DyHf$_2$Zr [Pmm2], [010]–[100] shear strain: +4.5% by DFT-PBEsol -> N(E) within ~0.2 eV of E$_F$ 2.778 states/eV per atom, average Fermi velocity 0.980 10⁵ m/s, electron spin polarization in an energy window around E$_F$ -67.50 %, maximum local spin moment 4.722 μB, E$_{strained}$ − E$_{unstrained}$ 22.89 meV per atom, tangential stress 1.733 GPa
ZrW$_2$TiSi$_4$ [Pm] by AM05 -> N(E) within ~0.2 eV of E$_F$ 0.643 states/eV per atom
KHgAs [P63mc] by DFT-PBEsol (remark: without LO-TO splitting) -> maximum zone-center phonon frequency (no LO-TO splitting) 147 cm⁻¹
Al$_4$HfZrC$_5$ [R3m] by DFT-PBEsol -> V/N 11.8 A^3/atom
FeTaSe4 [P-6m2], spins alternating (10-10) planes by rVV10 -> V/N 21.4 A^3/atom
VMo$_2$N$_3$ [P$\bar{3}$m1] by DFT (r2SCAN) (remark: doubtful: it includes the strain energy of another functional's geometry) -> energy per atom referenced to the P$\bar{6}$m2 atomic arrangement -12.27 meV per atom
Sn$_2$GeSiO$_8$ [Cmm2], ε$_{biax}$ = +1.5% in the (010) plane by HSE03 -> calculated E$_g$^dir 2.395 eV
Hf$_3$TiN$_4$ [C2/m], ε$_{biax}$ = -0.75% in the (010) plane by PET-OMat-S (machine-learned potential) -> E$_{strained}$ − E$_{unstrained}$ 1.902 meV per atom, mean in-plane stress σ$_∥$ (positive = tensile) -3.654 GPa
Al$_8$P$_7$As [R3m], ε$_{biax}$ = -0.75% in the (0001) plane by PET-OMAD-S (machine-learned potential) -> E$_{strained}$ − E$_{unstrained}$ 1.254 meV per atom, mean in-plane stress σ$_∥$ (positive = tensile) -1.313 GPa
Ge5C3 [P-43m] by PET-MAD-S 1.6 (machine-learned potential) -> ΔH$_f$ 0.59 eV atom⁻¹
MgScGaO4 [Imma] by MACE-MPA-0 (machine-learned potential) (remark: without LO-TO splitting) -> maximum zone-center phonon frequency (no LO-TO splitting) 620 cm⁻¹
Ba2InPO6 [P4/mmm] by PET-OMAD-S (machine-learned potential) -> shear modulus (VRH average) 74.56 GPa, Hill-averaged Young's modulus 186.0 GPa, C11 230.2 GPa, C12 95.62 GPa, C13 69.37 GPa, C33 185.8 GPa
MoCu [P4/mmm] by DFT-PBE -> C13 152.1 GPa, C33 246.4 GPa, C44 115.9 GPa, Poisson's ratio (Voigt–Reuss–Hill average) 0.376, longitudinal wave velocity of the polycrystalline aggregate 5.304 km/s, aggregate shear-wave velocity V$_S$ 2.368 km/s
Ti$_3$TaSi$_4$ [Pmmm] by DFT-PBEsol -> ΔH$_f$ -0.54 eV atom⁻¹
In [R-3m] by DFT-PBE -> N(E) within ~0.4 eV of E$_F$ 0.464 states/eV per atom, highest Γ-point phonon frequency of the simulation cell 122.9 cm⁻¹
NbGe2Sb [R3m], on the lattice of VGe2Sb by DFT (LDA) -> N(E) within ~0.2 eV of E$_F$ 0.505 states/eV per atom, average Fermi velocity 3.779 10⁵ m/s